First-principles data

orthorhombic barium chloride (space group Pnma, orthorhombic) was studied in r2SCAN+rVV10, where its shear modulus equals 15 GPa and its Young's modulus equals 39 GPa.
TaNb4C5 (space group Immm) was studied in r2SCAN, where its shear modulus equals 218 GPa and its Young's modulus equals 532 GPa.